At the DFT-PBE level, zeta′-Ag2Ga (under biaxial strain of +1% in the (0001) plane) shows a strain normal to the (0001) plane of -0.760 %.
According to DFT (LDA), Al8As3P2Sb3 (space group P3m1) (remark: doubtful: it includes the strain energy of another functional's geometry) has a formation energy of -0.33 eV/atom.
At the PBE+U level, NaNiO3Sr (space group Cmce) shows a formation energy of -1.85 eV/atom.
According to DFT-PBE, Cr3SiO8 (space group Pmmm) has a volume of 9.3 Å³/atom.
According to DFT (LDA), CdMg2O4Zn (space group P4/mmm) has a bulk modulus of 178 GPa.
According to PET-OMAD-S (machine-learned potential), GeSiW (space group Cmcm) (+1.6% axial strain along [100] at fixed cross-section) has an energy relative to the unstrained cell of 4.541 meV/atom and a uniaxial stress, positive in tension of 6.295 GPa.
At the PET-OMat-S (machine-learned potential) level, a sheet of Ga4SeS3 (-0.8% uniaxial strain in its plane, at right angles to a shortest lattice vector) shows an energy relative to the unstrained cell of 0.393 meV/atom and a uniaxial stress, positive in tension of -0.538 N/m.
According to DFT-PBE, As3GaIn2 (space group Cc) has a volume of 27.5 Å³/atom.
At the DFT-PBEsol level, GaInO6Sc2 (space group R3) (remark: without LO-TO splitting) shows a highest zone-center phonon of 633 cm-1.
At the DFT-PBE level, Cr2N8Ta5W (space group C2/m) (FM) (remark: doubtful: it includes the strain energy of another functional's geometry) shows a formation energy of -0.71 eV/atom.
At the DFT-PBE level, Ag2TaNbO6 (space group R3) shows a lowest optical phonon at the zone centre (negative if imaginary) of 63.06 cm⁻¹.
According to DFT-PBE, In2STe (space group R-3m) has a density of states within about 0.2 eV of the Fermi level of 0.524 states/eV per atom and a mean Fermi velocity of 6.775 10⁵ m/s.
According to MACE-MPA-0 (machine-learned potential), HfS8Ti2Zr (space group Cmm2) (under biaxial strain of +1% in the (001) plane) has a volume of 21.6 Å³/atom.
According to DFT-PBE, Sn2GeSi5 (space group Cm) (+2.4% uniaxial strain along [001], other dimensions held) has a computed band gap of 0.00 eV.
At the DFT-PBE level, In4NP3 (space group R3m) shows a volume of 23.8 Å³/atom.
According to MACE-MPA-0 (machine-learned potential), GePdRuSi (space group P4mm) has a volume of 14.5 Å³/atom.